{"compound": "rutile IrO2", "method": "GGA-PBE", "density of states within about 0.2 eV of the Fermi energy [states/eV per atom]": 0.517}
{"compound": "PdNiIn2", "space_group": "P21/m", "method": "GGA-PBE", "density of states within about 0.2 eV of the Fermi energy [states/eV per atom]": 0.466}
{"compound": "tetragonal ZrSiO4", "space_group": "P4/mmm", "method": "PBE+D3(BJ)-ATM", "remark": "doubtful", "density of states within about 0.2 eV of the Fermi energy [states/eV per atom]": 0.027}
{"compound": "cubic Cu2AuSb", "space_group": "F-43m", "method": "r²SCAN", "density of states within about 0.2 eV of the Fermi energy [states/eV per atom]": 0.407, "mean Fermi speed [10⁵ m/s]": 5.475}
{"compound": "tetragonal AlSb", "space_group": "I-4m2", "method": "WC", "density of states within about 0.2 eV of the Fermi energy [states/eV per atom]": 0.389, "mean Fermi speed [10⁵ m/s]": 11.62}
{"compound": "ScInTe2Se", "space_group": "P2/m", "method": "AM05", "density of states within about 0.2 eV of the Fermi energy [states/eV per atom]": 0.485}
{"compound": "rhombohedral LiDySe2", "space_group": "R-3m", "method": "GGA-PBE", "density of states within about 0.2 eV of the Fermi energy [states/eV per atom]": 3.513, "mean Fermi speed [10⁵ m/s]": 0.175, "spin polarisation in the vicinity of the Fermi level [%]": -99.91, "largest on-site spin moment [μ_B]": 4.812}
{"compound": "orthorhombic Hf2CoRu3Si4", "space_group": "C222", "system": "at the lattice parameters of Hf2CoNi3Si4", "method": "GGA-PBEsol", "density of states within about 0.2 eV of the Fermi energy [states/eV per atom]": 0.590}
{"compound": "rhombohedral PbSiGe2", "space_group": "R3m", "system": "+2.4% strain applied along the [0001] axis", "method": "GGA-PBEsol", "density of states within about 0.2 eV of the Fermi energy [states/eV per atom]": 0.175, "mean Fermi speed [10⁵ m/s]": 6.512, "strain energy Es [meV atom⁻¹]": 4.011, "uniaxial stress (tension positive) [GPa]": 1.908}
{"compound": "tetragonal RbScRu2O6", "space_group": "I-42m", "method": "WC", "density of states within about 0.2 eV of the Fermi energy [states/eV per atom]": 0.648}
{"compound": "tetragonal TaTiIr2", "space_group": "P4/mmm", "method": "optB88-vdW", "density of states within about 0.2 eV of the Fermi energy [states/eV per atom]": 0.628}
{"compound": "anyuiite (AuPb2)", "method": "optB86b-vdW", "density of states within about 0.2 eV of the Fermi energy [states/eV per atom]": 0.391}
{"compound": "NiAs-type NiBi", "space_group": "P63/mmc", "method": "GGA-PBEsol", "density of states within about 0.2 eV of the Fermi energy [states/eV per atom]": 0.630, "mean Fermi speed [10⁵ m/s]": 6.094}
{"compound": "hcp Cu", "method": "LDA+SOC", "density of states within about 0.2 eV of the Fermi energy [states/eV per atom]": 0.327, "mean Fermi speed [10⁵ m/s]": 9.580}
{"compound": "LiCrRu2", "space_group": "Fm-3m", "system": "+1% biaxial strain in the (001) plane", "method": "GGA-PBEsol", "density of states within about 0.2 eV of the Fermi energy [states/eV per atom]": 0.802, "mean Fermi speed [10⁵ m/s]": 3.504, "strain energy Es [meV atom⁻¹]": 2.385, "average in-plane stress (σxx + σyy)/2 (tensile > 0) [GPa]": 3.142}
{"compound": "monoclinic HfTi3Si4", "space_group": "Pm", "system": "+1.2% strain applied along the [001] axis", "method": "GGA-PBEsol", "density of states within about 0.2 eV of the Fermi energy [states/eV per atom]": 0.295, "strain energy Es [meV atom⁻¹]": 1.124, "uniaxial stress (tension positive) [GPa]": 2.087}